DFT results

diamond cubic silicon (space group #227), chlorine substitutional (Cl_Si), net spin 1 μB at charge +2 and 0 μB at charge +1 / HSE (remark: the spin is unsure; may be a broken-symmetry spin state; such barriers missed their lab check, and real ones can be far lower) / classical h⁺ capture barrier (CCD curve crossing, q_initial = +1) 0.02 eV / Marcus barrier for hole capture in charge state +1 0.02 eV
Ru2Al3 (space group I4/mmm), Al vacancy, site of multiplicity 4 and symmetry 4mm / r2SCAN + dilute-defect thermodynamics with r2SCAN vibrations (remark: this method missed its lab check on diffusion in compounds; uses lower magnetic states in which it wasn't relaxed) / lg cd at thermal equilibrium, 400 °C, stoichiometric material, cd per lattice site -16.7 / log10 of the equilibrium defect concentration per lattice site at 400 °C with 0.2 at.% excess Al -21.4 / log10 of the equilibrium defect concentration per lattice site at 400 °C with 0.2 at.% excess Ru -12.1
the reactant complex of the gas-phase ligand exchange Ru(C2H5)Cp(CO)2 + Al(CH3)3 → Ru(CH3)Cp(CO)2 + Al(C2H5)(CH3)2, singlet / ωB97X-D3(BJ) / entropy change from the isolated reactants at 298 K and 1 bar -179.1 J/(mol K) / sum of Hirshfeld atomic charges Σq over the fragment from reactant 1 0.14 e
elementary step CH₂OH* → CH₂* + OH* on the Mo/N termination of β-Mo₂N(001) / optB88-vdW//rev-vdW-DF2 (remark: the same calculation in rev-vdW-DF2 missed its lab check; the program warned about an electronic state) / activation energy from the adsorbed reactant 0.43 eV
dissociation of adsorbed CH₃C(N)NC(CH₂)CH₂ into adsorbed CH₂C(CH₂)NC(CH₂)N and an adsorbed H atom on Ni-terminated δ-Ni₂Si(100) (axes b < a < c) / rev-vdW-DF2 (remark: this method missed its lab check) / activation energy from the adsorbed reactant 1.11 eV
amorphous mixed oxide of indium, gallium and zinc in the atomic proportions 5:1:3, O atom (bonded to 3 In and 1 Zn; 2.75 Å from the defect) (the higher in coupling of 2 such) at an O vacancy holding one H (charge -1; as H on metal; the missing O was bonded to 2 In, 1 Ga and 1 Zn; nearest metals In at 1.8 Å, In at 1.9 Å, In at 2.7 Å, In at 3.3 Å and Ga at 3.6 Å) / HSE06 on r2SCAN geometries (remark: such values missed their lab check; a learned potential made the glass; it may ionize in a larger cell; metals trap two of the electrons, and in HSE06 such forms are almost never as stable as charge +1) / electric quadrupole coupling constant C_Q of the O-17 nucleus 1.69 MHz
Mg substituting for Al in a stack of amorphous Al₂O₃ sandwiched between Mo(110) electrodes, with 6.2 nm⁻² of excess O, 2.5 Å from the electrode's outer plane at interface 1, at a site bonded to 5 O, 8.9×10¹³ per cm² / r²SCAN (remark: one site in one model; not checked against measurements) / formation energy at the electrode's Fermi level (against hcp Mg and fcc Al) 0.44 eV
amorphous gallium-zinc oxide (2:1 Ga:Zn), Ga atom (bonded to 5 O; 3.58 Å from the defect) at interstitial H (charge -1; as H on metal; nearest metals Ga at 1.6 Å, Ga at 1.9 Å, Ga at 2.6 Å, Zn at 2.7 Å and Zn at 3.2 Å) / r²SCAN (remark: such values missed their lab check; a learned potential made the glass; usually not the lowest form at this charge) / ⁷¹Ga quadrupole coupling constant (C_Q) 15.8 MHz / electric field gradient asymmetry parameter 0.71
β-Si₃N₄(0001) with a mixed termination of 6.0 OH nm⁻² and 6.0 NH nm⁻², etch step (*N)2(*NH)SiF + H2O(g) → (*N)(*NH)SiF(OH) + *NH (H2O breaking the Si-N back bond (to *N)), 1.50 nm² cell / r2SCAN+rVV10 (remark: the surface is metastable, as it has a lower form; charges from the smooth valence density) / overall Bader (AIM) charge on the atoms of gas-phase origin with the products adsorbed on the surface -0.34 e
ZrO2 (space group Pca21), Sr on Zr's site / r2SCAN with HSE06 band edges + a polaron self-interaction correction (remark: a charge may not be stable) / zero-phonon transition energy for electron capture by the q = -1 defect 4.31 eV / lattice reorganization energy λ (e⁻ capture, initial q = -1) 1.32 eV / average phonon energy ⟨ħω⟩ for electron trapping at a defect of charge -1 66 meV / lower limit on the Huang–Rhys factor for electron capture by a center of charge -1 20.1 / classical barrier height Eb for radiationless electron capture at defect charge -1 1.69 eV / 300 K emission peak width (FWHM) for capture of a CBM electron by the -1 charge state 0.75 eV
B-doped Ge (Fd-3m, 2.0×10²⁰ cm⁻³, 0.463 at.% substitutional B), periodic array of neutral dopants, at the undoped r2SCAN lattice, no spin-orbit coupling, conduction band edge taken at L / LAK on r2SCAN geometries (remark: not checked against measurements) / rms hole–impurity matrix element times supercell volume at momentum transfer 0.37 Å⁻¹, 0.16 eV from the band edge 45 eV Å³
amorphous mixed oxide of indium, gallium and zinc in the atomic proportions 10:1:1, O atom (neighbours Ga at 1.89 Å (which has 5 O), In at 2.16 Å (6 O), In at 2.26 Å (6 O), In at 2.33 Å (6 O)), defect-free, quenched sample 3, 1 eV broadening, energy scale calibrated to ZnO's measured peak / LAK with a full core hole on r2SCAN geometries (remark: not checked against measurements; a learned potential made the glass) / σ_peak (O K-edge absorption, 1st of 4 peaks) 0.90 Mb / oxygen K-edge photoabsorption cross section at peak 2 of 4 0.76 Mb / σ_abs at the 3rd of 4 O K-edge peaks 0.55 Mb / maximum cross-section of the 4th of 4 peaks in the O K-edge absorption spectrum 0.38 Mb
amorphous mixed oxide of indium, gallium and zinc in the atomic proportions 3:2:1, Ga atom (bonded to 4 O; 3.95 Å from the defect) at an O vacancy (charge 0; the missing O was bonded to 3 In and 1 Ga; nearest metals In at 1.4 Å, Ga at 2.1 Å, In at 2.3 Å, In at 2.6 Å and Zn at 3.3 Å) / r²SCAN (remark: such values missed their lab check; a learned potential made the glass; it may ionize in a larger cell) / ⁷¹Ga quadrupole coupling constant (C_Q) 24.9 MHz / electric field gradient asymmetry parameter 0.41
Ta(NH₃)I₂_ads → Ta(NH₂)(HI)I_ads on TaN(101̄1) (ε phase, N surface termination) / harmonic transition-state theory on r2SCAN+rVV10//rev-vdW-DF2 (remark: the same calculation in rev-vdW-DF2 missed its lab check on barriers; the barrier may be far too high, as the path may not begin at the reactant's lowest pose; only an estimate, as no saddle converged) / log10(k1/s⁻¹), forward step, T = 200 °C -8.2 / log10(k1/s⁻¹), forward step, T = 300 °C -4.6 / log10(k1/s⁻¹), forward step, T = 400 °C -2.2 / log10 kb(300 °C) in s⁻¹, backward reaction 7.9
Al/Mo(110) (single adatom), unreacted with the surface / GGA-PBEsol (remark: the same calculation in r2SCAN+rVV10 missed its lab check) / atomic binding energy to the surface, referenced to the atom in vacuum (positive if bound) 4.22 eV
the gas-phase dissociation TiO(OH)⁺ → Ti(OH)⁺ + O / ωB97M-V//ωB97X-D3(BJ) (remark: not checked against measurements; unsure, as CCSD(T) disagrees) / fragmentation energy at 0 K 5.94 eV